TASK predicts that Ag2LiScCl6 (Fm-3m, No. 225) (at 3 GPa) has a harmonic mean of the directional hole effective masses of 1.272 m_0.

DFT-PBE predicts that Hf3NbN4 (R-3m) (-1% biaxial strain in the (0001) plane) has a lattice strain Δd/d_0 of the (0001) planes of 0.932 %.

EAM (force field) predicts that TaW5Mo2 (Pm, No. 6) (remark: without LO-TO splitting) has a highest-frequency Γ mode without LO–TO splitting of 256 1/cm.

DFT (r2SCAN) predicts that YSc2InN4 (I-4m2, No. 119) (+1.5% biaxial strain in the (001) plane) (remark: doubtful) has a mean clamped-ion dielectric constant of 8.902 and a direction-averaged n(0) of 2.983.

DFT-PBEsol predicts that GaYN2 (P3m1, No. 156) has a mass per unit volume of 5.303 g/cm³, a mean distance to the closest neighbouring atom of 2.019 angstrom, a unit-cell edge length a of 3.518 angstrom, a c of 5.452 angstrom and an average nearest-neighbor distance at the 4-coordinate Y site of 2.194 angstrom.

PET-OMat-S (machine-learned potential) predicts that RuAsSb (Pmn2_1, No. 31) (remark: without LO-TO splitting) has a highest-frequency Γ mode without LO–TO splitting of 267 1/cm.

DFT-PBE predicts that PbSnSb2 (R3m, No. 160) (on the lattice of PbSnBi2) has an electronic DOS in a window of about ±0.2 eV centered on the Fermi energy of 0.661 states/eV per atom and an average v_F of 7.280 10⁵ m/s.

rVV10 predicts that ZrSn3S8 (P-3m1) (on the lattice of ZrSn3Se8) has an elastic constant C33 of 5.41 GPa, an elastic constant C44 of 4.96 GPa and a Poisson's ratio ν_H in the Hill approximation of 0.146.

DFT (r2SCAN) predicts that AgCuCr2Se4 (Cm, No. 8) (+3% biaxial strain in the (001) plane) has a total magnetic moment per atom of 0.75 μB/atom.

DFT-PBEsol gives Nb2IrNiSi2 (R-3m, No. 166) an E_f of -0.20 eV per atom.

DFT-PBE gives HfZrN2 (P-6m2, No. 187) (remark: doubtful) an average v_F of 4.643 10⁵ m/s.

rigid-ion Morse (force field) predicts that Zr6TiGeO16 (C2, No. 5) (-3.6% biaxial strain in the (001) plane) (remark: doubtful: the cell isn't fully relaxed) has a strain energy E_s of 41.92 meV per atom and a half-trace of the in-plane stress tensor (compression negative) of -16.08 GPa.

optB88-vdW predicts that InBSb2 (R3m) (remark: without LO-TO splitting) has a highest-frequency Γ mode without LO–TO splitting of 487 1/cm.

HSE06@PBE predicts that Sr3MgPtO6 (R-3c, No. 167) has a computed E_g^dir of 4.616 eV.

DFT (r2SCAN) predicts that LaIrP (I41md) (-2.25% biaxial strain in the (110) plane, other dimensions held) has a mean distance to the closest neighbouring atom of 2.585 angstrom, a smallest first-neighbour distance of iridium of 2.352 angstrom and a maximum first-shell Ir–neighbour separation r_max of 2.352 angstrom.

DFT-PBEsol gives PdNiGaAl (P4mm, No. 99) a unit-cell edge length a of 2.942 angstrom, a c of 6.000 angstrom, a mass per unit volume of 8.371 g/cm³ and a mean distance to the closest neighbouring atom of 2.523 angstrom.

PET-OMat-S (machine-learned potential) gives Ta5TiC2N4 (Cm, No. 8) an E_f of -0.94 eV per atom.

SCAN gives GeSi2O6 (C2, No. 5) (-3% uniaxial strain along [100]) a computed E_g^dir of 5.114 eV.

DFT (LDA) predicts that an atomically thin sheet of ZnWO4 (+1% biaxial strain in its plane) has a computed E_g^dir of 3.559 eV.

PBE+U gives Cd2InFeO5 (P6_3/mmc, No. 194) a largest local spin magnetic moment μ_spin of 4.320 Bohr magnetons.

DFT-PBEsol predicts that K2PdF6 (Fm-3m, No. 225) has a G_H of 9.77 GPa, a Young's modulus (Voigt–Reuss–Hill average) of 25.20 GPa, an elastic constant C11 of 33.24 GPa, an elastic constant C12 of 13.32 GPa and an elastic constant C44 of 9.65 GPa.

WC gives VNb2TaO8 (Pm, No. 6) (+4.5% shear strain between [010] and [100]) a total magnetic moment per atom of 0.20 μB/atom.

DFT-PBE gives BaSrZr2O6 (Amm2, No. 38) (remark: doubtful: it includes the strain energy of another functional's geometry) an E_f of -3.25 eV per atom.

PBE+D3 predicts that Hg (P6/mmm, No. 191) has an electronic DOS in a window of about ±0.2 eV centered on the Fermi energy of 0.172 states/eV per atom and an average v_F of 10.56 10⁵ m/s.